DFT results

According to DD-PBE0 on HSE06 geometries, the Ti_Hf–N_i pair in monoclinic hafnium oxide (P2_1/c) (charge +2, spin 1/2, about C1 symmetry) has an integrated spin density summed over all Hf sites of 0.02 electrons, an integrated spin density summed over all N sites of 0.67 electrons, an integrated spin density summed over all O sites of 0.31 electrons and an integrated spin density summed over all Ti sites of 0.00 electrons.
According to r²SCAN on HSE06 geometries, the La_Zr–Ti_Hf pair in ordered Hf0.5Zr0.5O2 (Pc) (polar orthorhombic phase, Hf and Zr in alternate (001) planes, charge 0, spin 1/2, about C1 symmetry) (remark: a lower, rearranged state exists) has an integrated spin density summed over all Hf sites of 0.00 electrons, an integrated spin density summed over all La sites of 0.02 electrons, an integrated spin density summed over all O sites of 1.03 electrons, an integrated spin density summed over all Ti sites of -0.02 electrons and an integrated spin density summed over all Zr sites of -0.02 electrons.
According to r²SCAN on HSE06 geometries, the Si_Hf–V_O pair in HfSiO4 (hafnium silicate) (I4_1/amd) (charge +1, spin 1/2, about Cs symmetry) (remark: this charge is never the stable one) has an integrated spin density summed over all Hf sites of 0.07 electrons, an integrated spin density summed over all O sites of 0.33 electrons and an integrated spin density summed over all Si sites of 0.60 electrons.